DFT results

formula & space group & system & method & remark & result & lab value \\
\hline
InAl3As4 & P2/m & at 2.5 GPa & r²SCAN & - & DOS within ~0.2 eV of E$_F$ 0.210 states/eV per atom & - \\
SnAs2Se4 & I-4m2 & - & PBE & - & DOS within ~0.2 eV of E$_F$ 0.285 states/eV per atom & - \\
Mn2AlP2 & Cmmm & - & PBEsol & - & DOS within ~0.2 eV of E$_F$ 0.737 states/eV per atom; spin polarisation of the electronic states near the Fermi level -8.38 %; maximum site-projected spin moment 1.723 μB & - \\
η-Cu$_2$In & - & - & WC & - & DOS within ~0.2 eV of E$_F$ 0.183 states/eV per atom & - \\
Co$_4$HfVSi$_4$ & Cmmm & - & PBE & - & DOS within ~0.2 eV of E$_F$ 0.591 states/eV per atom; spin polarisation of the electronic states near the Fermi level 11.43 %; maximum site-projected spin moment 1.045 μB & - \\
siderite (iron carbonate) & R$\bar{3}$c & +0.8% biaxial strain in the (0001) plane & PBE & - & DOS within ~0.2 eV of E$_F$ 0.897 states/eV per atom; spin polarisation of the electronic states near the Fermi level -100 %; maximum site-projected spin moment 3.648 μB; E$_{strain}$ 0.842 meV atom⁻¹; average in-plane stress (tensile positive) 1.808 GPa & unstrained FeCO3 (calcite type, R-3c): ordered moment = 5 μB (for Fe, neutron diffraction) \\
SnSTe & - & two-dimensional crystal, on the lattice of MoSTe & rev-vdW-DF2 & - & DOS within ~0.2 eV of E$_F$ 0.735 states/eV per atom & - \\
Ti$_2$TaPd$_3$Ge$_3$ & Amm2 & +3% biaxial strain in the (100) plane & LAK & - & DOS within ~0.2 eV of E$_F$ 0.548 states/eV per atom; E$_{strain}$ 17.04 meV atom⁻¹; average in-plane stress (tensile positive) 4.958 GPa & - \\
NdNiO3 & Pm-3m & - & PBE & - & DOS within ~0.2 eV of E$_F$ 1.661 states/eV per atom; spin polarisation of the electronic states near the Fermi level 88.21 %; maximum site-projected spin moment 2.860 μB & NdNiO3 (perovskite, Pnma): ordered moment = 2 μB (for Nd, 0.2 K, large-moment Nd site) \\
VReS2Se2 & P-6m2, hexagonal & - & rev-vdW-DF2 & - & DOS within ~0.2 eV of E$_F$ 0.699 states/eV per atom; spin polarisation of the electronic states near the Fermi level -21.76 %; maximum site-projected spin moment 0.715 μB & - \\
MnPd & R$\bar{3}$m & - & LDA & not the ground state & DOS within ~0.2 eV of E$_F$ 0.812 states/eV per atom; average Fermi velocity 4.314 10⁵ m/s; spin polarisation of the electronic states near the Fermi level -43.99 %; maximum site-projected spin moment 3.708 μB & MnPd (CuAuI type, P4/mmm): ordered moment = 4.4 μB (for Mn, 298 K, neutron diffraction) \\
HfCu & R$\bar{3}$m & - & PBE & - & DOS within ~0.2 eV of E$_F$ 1.113 states/eV per atom; average Fermi velocity 3.298 10⁵ m/s & - \\
BaSrGa8 & C2/m & +2% uniaxial strain along [100], other dimensions held & PBE & - & DOS within ~0.2 eV of E$_F$ 0.249 states/eV per atom; E$_{strain}$ 2.008 meV atom⁻¹; applied uniaxial stress (σ > 0 for tension) 1.461 GPa & - \\
RhCo$_4$Ni & Cm & +3% biaxial strain in the (001) plane & PBE & - & DOS within ~0.2 eV of E$_F$ 1.063 states/eV per atom; spin polarisation of the electronic states near the Fermi level -61.03 %; maximum site-projected spin moment 1.773 μB; E$_{strain}$ 18.74 meV atom⁻¹; average in-plane stress (tensile positive) 7.904 GPa & - \\
Ti$_2$InN & P6$_3$/mmc & at 9 GPa & PBEsol & - & DOS within ~0.2 eV of E$_F$ 0.480 states/eV per atom & - \\
fcc iron & Fm$\bar{3}$m & - & PBE & not the ground state; doubtful & DOS within ~0.2 eV of E$_F$ 1.482 states/eV per atom; elastic tensor component C$_{11}$ 338.2 GPa; elastic tensor component C$_{12}$ 148.6 GPa; Voigt-Reuss-Hill Poisson ratio ν$_{VRH}$ 0.227; polycrystalline longitudinal sound velocity 6.740 km s⁻¹ & C11 = 154 GPa (fcc, 1428 K), C12 = 122 GPa (γ (fcc), single crystal, 1428 K, adiabatic, approximate); Fe (Im-3m): longitudinal speed of sound = 5960 m/s (298 K, Armco iron); Fe (α, bcc, Im-3m): Poisson's ratio = 0.29 \\
In$_2$NAs & P$\bar{4}$m2 & - & PBEsol & - & DOS within ~0.2 eV of E$_F$ 0.160 states/eV per atom; average Fermi velocity 2.956 10⁵ m/s & - \\
Ta$_2$Zr$_3$CN$_4$ & I4/mmm & - & r²SCAN & - & DOS within ~0.2 eV of E$_F$ 0.288 states/eV per atom & - \\
AgInSe$_2$ (silver indium selenide) & P4/nmm & -1.5% biaxial strain in the (001) plane & PBEsol & - & DOS within ~0.2 eV of E$_F$ 0.266 states/eV per atom; average in-plane stress (tensile positive) -0.792 GPa & - \\
TiC (titanium carbide) & P6$_3$/mmc & - & r²SCAN & - & DOS within ~0.2 eV of E$_F$ 0.105 states/eV per atom & - \\
TlCuTiN$_2$ & P$\bar{4}$m2 & - & LDA & - & DOS within ~0.2 eV of E$_F$ 0.209 states/eV per atom & - \\
InGaAsBi & Pmm2 & +2.4% biaxial strain in the (100) plane, other dimensions held & PBE & - & DOS within ~0.2 eV of E$_F$ 0.156 states/eV per atom; E$_{strain}$ 9.762 meV atom⁻¹; average in-plane stress (tensile positive) 1.950 GPa & - \\
D023 hafnium trialuminide & - & at 10 GPa & PBEsol & - & DOS within ~0.2 eV of E$_F$ 0.270 states/eV per atom & - \\
KGdIr$_2$Se$_6$ & P4/mmm & - & r²SCAN & - & DOS within ~0.2 eV of E$_F$ 0.737 states/eV per atom; spin polarisation of the electronic states near the Fermi level -3.36 % & - \\
Hf$_2$V$_3$N$_5$ & R$\bar{3}$m & +0.8% biaxial strain in the (0001) plane & LAK & - & DOS within ~0.2 eV of E$_F$ 0.669 states/eV per atom & - \\
antifluorite magnesium stannide & Fm$\bar{3}$m & - & PBE & - & DOS within ~0.2 eV of E$_F$ 0.090 states/eV per atom & - \\
Mo$_3$Ga & Pm$\bar{3}$n & on the lattice of Mn3Ga & PBE & - & DOS within ~0.2 eV of E$_F$ 0.237 states/eV per atom & - \\
AuO$_4$I & I$\bar{4}$2m & - & LDA & doubtful: it relaxed to a cell whose proportions differ from the given one's by over 8% & DOS within ~0.2 eV of E$_F$ 0.238 states/eV per atom & - \\
half-Heusler MgAuSn & - & - & PBE & - & DOS within ~0.2 eV of E$_F$ 0.350 states/eV per atom; average Fermi velocity 9.782 10⁵ m/s; shear modulus (VRH average) 27.07 GPa; VRH-averaged elastic modulus E 71.64 GPa; elastic tensor component C$_{11}$ 96.56 GPa; elastic tensor component C$_{12}$ 53.00 GPa & - \\
Au2AgSn2 & P3m1 & on the lattice of Pd2AgSn2 & RPBE & - & DOS within ~0.2 eV of E$_F$ 0.392 states/eV per atom & - \\
rock salt titanium nitride & - & +3.6% shear strain between [110] and [001] & PBE & - & DOS within ~0.2 eV of E$_F$ 0.426 states/eV per atom; average Fermi velocity 6.925 10⁵ m/s; E$_{strain}$ 6.014 meV atom⁻¹; τ 5.669 GPa & - \\
Zr$_4$CBi$_4$ & I4/mmm & - & PBE & - & DOS within ~0.2 eV of E$_F$ 0.980 states/eV per atom & - \\